Calculated properties

With ωB97X-D3(BJ), we obtain for gaseous SiHBr (name: bromosilylene) a silicon–hydrogen distance of 1.519 Å, a silicon–bromine distance of 2.235 Å and an angle Br-Si-H of 94 degrees. With B3LYP-D4/C-PCM, we obtain for the first transition state in the aqueous cleavage of the Si-H bond of Si(AsH2)(SiH3)(OH)-H (a cluster model of silicon with arsenic) by HF2⁻ (3 further explicit waters, etchant at 1 mol/L, associative path; at this point: Si-F forms) a silicon–hydrogen separation along the bond to the leaving group of 1.485 Å, an imaginary frequency (absolute value) of 103 cm^-1, a Si···F distance for the bond being formed of 2.149 Å and a ∠(incoming group···central atom–leaving group) of 81 degrees. With ωB97X-D3(BJ), we obtain for the vapor-phase oxidative addition (OA) step Co(CH₂CHCH₂)(CO)₂ + SiH₄ → CoH(CH₂CHCH₂)(SiH₃)(CO)₂ (remark: the bond is only partly broken in the product) a Si···H separation in the product after cleavage of this bond of 1.87 Å, a Mayer bond index for the cleaved Si-H bond in the product of 0.31, a length of the new cobalt–silicon bond in the reaction product of 2.26 Å, a Co–Si Mayer bond order in the product (new bond) of 0.70, a length of the new cobalt–hydrogen bond in the reaction product of 1.50 Å and a Co–H Mayer bond order in the product (new bond) of 0.57. With ωB97X-D3(BJ), we obtain for gaseous SiH3(StBu) (name: (tert-butanethiolato)silane) a distance between the central Si atom and a coordinating H atom of 1.483 Å, a silicon–sulfur distance of 2.119 Å, a smallest ∠(H–Si–H) of 108 degrees, a widest angle at silicon between two Si–H bonds of 110 degrees, a min ∠H-Si-S of 105 degrees and a θ_max(H–Si–S) of 113 degrees. Calculations on an intermediate in the oxidative addition reaction CuCl + SiH₄ → CuH(SiH₃)Cl in the gas phase (singlet, with both the reactant and the product bonds) with ωB97X-D3(BJ) yield a scissile Si–H bond distance of 1.57 Å, a Mayer bond order of the reaction's scissile Si–H bond of 0.59, a Cu-Si bond distance (bond that forms during the reaction) of 2.45 Å, a Mayer bond order of the Cu–Si bond formed in the reaction of 0.43, a Cu-H bond distance (bond that forms during the reaction) of 1.60 Å and a Mayer bond order of the Cu–H bond formed in the reaction of 0.38. With B3LYP-D4/C-PCM, we obtain for the first transition state in the aqueous cleavage of the Si-H bond of Si(OSiH3)3-H (a cluster model of silicon's native oxide) by F⁻ with NH4⁺ (3 further explicit waters, etchant at 1 mol/L, its parts already together, associative path; at this point: Si-F forms) a silicon–hydrogen separation along the bond to the leaving group of 1.462 Å, an imaginary frequency (absolute value) of 78 cm^-1, a Si···F distance for the bond being formed of 2.243 Å and a ∠(incoming group···central atom–leaving group) of 77 degrees. With ωB97X-D3(BJ), we obtain for the transition state for gas-phase oxidative addition of SiH₄ to IrCl(CO)₃ to give IrH(SiH₃)Cl(CO)₃ (singlet-state reaction) a breaking silicon–hydrogen bond distance of 1.53 Å, a Mayer bond order of the breaking Si–H bond of 0.82, an incipient Ir–Si bond distance of 2.99 Å, a Mayer bond order of the forming Ir-Si bond of 0.13, an incipient Ir–H bond distance of 1.97 Å and a Mayer bond order of the forming Ir-H bond of 0.11. With ωB97X-D3(BJ), we obtain for the transition state of the gas-phase oxidative addition RhCl3 + SiH4 → RhH(SiH3)Cl3 (singlet path, step 1 of 2) a scissile Si–H bond distance of 1.55 Å, a Mayer bond order of the reaction's scissile Si–H bond of 0.59, a Rh-Si bond distance (bond that forms during the reaction) of 2.83 Å, a Mayer bond order of the Rh–Si bond formed in the reaction of 0.27, a Rh-H bond distance (bond that forms during the reaction) of 1.74 Å and a Mayer bond order of the Rh–H bond formed in the reaction of 0.34. With ωB97X-D3(BJ), we obtain for the reactant complex of the gas-phase reaction MoH2Cp2 + cyclo[OSiH2OSiH2OSiH2OSiH2] → MoH(OSiH2OSiH2OSiH2OSiH3)Cp2 (singlet; second reactant: a molecular model of a siloxane ring of four Si; surface modeled: silica) a Si-H bond distance (bond that forms during the reaction) of 3.30 Å and a Mayer bond order of the Si–H bond formed in the reaction of 0.00. With B3LYP-D4/C-PCM, we obtain for the intermediate in the aqueous cleavage of the Si-H bond of SiH(GeH3)F-H (a cluster model of SiGe) by water (3 further explicit waters, in pure water, associative path; at this point: adduct) a silicon–hydrogen separation along the bond to the leaving group of 1.490 Å, an internuclear separation R(Si–O) of the new bond of 1.866 Å and an angle between the newly formed bond and the leaving-group bond of 91 degrees. Calculations on an intermediate in the oxidative addition reaction RhCl(PF₃) + SiH₂Cl₂ → RhH(SiHCl₂)Cl(PF₃) in the gas phase (multiplicity = 3, bonds present: both old and new) with ωB97X-D3(BJ) yield a scissile Si–H bond distance of 1.56 Å, a Mayer bond order of the reaction's scissile Si–H bond of 0.67, a Rh-Si bond distance (bond that forms during the reaction) of 2.51 Å, a Mayer bond order of the Rh–Si bond formed in the reaction of 0.40, a Rh-H bond distance (bond that forms during the reaction) of 1.81 Å and a Mayer bond order of the Rh–H bond formed in the reaction of 0.31. Calculations on the initial complex formed between SiH₂Cl₂ and HN(CH₃)₂ in the gas phase before protolytic cleavage to SiHCl₂N(CH₃)₂ and H₂ (multiplicity = 1) with ωB97X-D3(BJ) yield a scissile Si–H bond distance of 1.48 Å, a Mayer bond order of the reaction's scissile Si–H bond of 0.94, a scissile H–N bond distance of 1.02 Å, a Mayer bond order of the reaction's scissile H–N bond of 0.95, a Si-N bond distance (bond that forms during the reaction) of 2.20 Å and a Mayer bond order of the Si–N bond formed in the reaction of 0.41. Calculations on the Si(GeH₃)(OH)₂–H species in the aqueous phase (starting species, no attack yet on the dash-marked bond) with B3LYP-D4/C-PCM yield a silicon–hydrogen separation along the bond to the leaving group of 1.477 Å. Calculations on the first transition state in the aqueous cleavage of the Si-H bond of SiH(SiH3)2-H (a cluster model of silicon) by water (helped by ethylenediamine) (3 further explicit waters, etchant at 1 mol/L, associative path; at this point: Si-O forms) with B3LYP-D4/C-PCM yield a silicon–hydrogen separation along the bond to the leaving group of 1.488 Å, an imaginary frequency (absolute value) of 97 cm^-1, a Si···O distance for the bond being formed of 2.215 Å and a ∠(incoming group···central atom–leaving group) of 79 degrees. Calculations on the second transition state in the aqueous cleavage of the Si-H bond of Si(GeH3)F2-H (a cluster model of SiGe) by OH⁻ (3 further explicit waters, etchant at 1 mol/L, associative path; at this point: Si-H breaks) with B3LYP-D4/C-PCM yield a silicon–hydrogen separation along the bond to the leaving group of 2.739 Å and an imaginary frequency (absolute value) of 146 cm^-1. Calculations on gaseous SiH(CF3)⁻ (doublet, anion of: hydrido(trifluoromethyl)silicon) with ωB97X-D3(BJ) yield a silicon–hydrogen distance of 1.536 Å, a silicon–carbon distance of 1.989 Å and an angle C-Si-H of 90 degrees. Calculations on the gas-phase oxidative addition Ir(acac)(CO)2 + SiH4 → IrH(SiH3)(acac)(CO)2 (acac: acetylacetonate) with ωB97X-D3(BJ) yield a Si···H separation in the product after cleavage of this bond of 2.66 Å, a Mayer bond index for the cleaved Si-H bond in the product of 0.07, a length of the new iridium–silicon bond in the reaction product of 2.36 Å, an Ir–Si Mayer bond order in the product (new bond) of 0.93, a length of the new iridium–hydrogen bond in the reaction product of 1.61 Å and an Ir–H Mayer bond order in the product (new bond) of 0.82. Calculations on the second intermediate in the aqueous oxidation of the Si-H bond of Si(NH2)3-H (a cluster model of hydrogen-rich nitride or polysilazane) by H2O2 (3 further explicit waters, etchant at 1 mol/L, multistep oxidation; at this point: adduct) with B3LYP-D4/C-PCM yield a silicon–hydrogen separation along the bond to the leaving group of 1.483 Å, an internuclear separation R(Si–O) of the new bond of 1.684 Å and an angle between the newly formed bond and the leaving-group bond of 117 degrees. With B3LYP-D4/C-PCM, we obtain for the second transition state in the aqueous oxidation of the Si-H bond of Si(SiH3)3-H (a cluster model of silicon) by H2O2 (3 further explicit waters, etchant at 1 mol/L, multistep oxidation; at this point: H-O forms, Si-H breaks and O-O breaks) a silicon–hydrogen separation along the bond to the leaving group of 1.548 Å and an imaginary frequency (absolute value) of 540 cm^-1. Calculations on gaseous SiHFCl2⁻ (doublet, anion of: dichlorofluorosilane) with ωB97X-D3(BJ) yield a silicon–hydrogen distance of 1.492 Å, a silicon–fluorine distance of 1.633 Å, a distance between the central Si atom and a coordinating Cl atom of 2.276 Å, an angle between two Si–Cl bonds of 163 degrees, an angle Cl-Si-F of 95 degrees and an angle Cl-Si-H of 95 degrees. Calculations on the second intermediate in the aqueous cleavage of the Si-H bond of Si(OH)3-H by F⁻ (3 further explicit waters, etchant at 1 mol/L, associative path; at this point: with the bond broken and a new group on the center) with B3LYP-D4/C-PCM yield a silicon–hydrogen separation along the bond to the leaving group of 3.454 Å, an internuclear separation R(Si–F) of the new bond of 1.619 Å and an angle between the newly formed bond and the leaving-group bond of 134 degrees. With ωB97X-D3(BJ), we obtain for gaseous SiH3I (name: iodosilane) a distance between the central Si atom and a coordinating H atom of 1.477 Å, a silicon–iodine distance of 2.422 Å, an angle between two Si–H bonds of 110 degrees, a min ∠H-Si-I of 108 degrees and a θ_max(H–Si–I) of 109 degrees. With B3LYP-D4/C-PCM, we obtain for the second transition state in the aqueous oxidation of the Si-H bond of Si(OH)F2-H by HO2⁻ (3 further explicit waters, etchant at 1 mol/L, multistep oxidation; at this point: H-O forms, Si-H breaks, O-O breaks and H transfer) a silicon–hydrogen separation along the bond to the leaving group of 1.605 Å and an imaginary frequency (absolute value) of 718 cm^-1. With B3LYP-D4/C-PCM, we obtain for the intermediate in the aqueous oxidation of the Si-H bond of Si(NH2)3-H (a cluster model of hydrogen-rich nitride or polysilazane) by HO2⁻ (3 further explicit waters, etchant at 1 mol/L, multistep oxidation; at this point: adduct) a silicon–hydrogen separation along the bond to the leaving group of 1.547 Å, an internuclear separation R(Si–O) of the new bond of 1.776 Å and an angle between the newly formed bond and the leaving-group bond of 80 degrees.